Computed values

Within PBEsol, Pb2ZrSnO6 [P4mm] (-0.5% biaxial strain in the (110) plane) is found to have a strain normal to the (110) plane of 0.397 %.
Within PBEsol, FePt₂Ni₉ [P4/mmm, #123] (+2% (110) biaxial strain) is found to have a strain normal to the (110) plane of -1.327 %.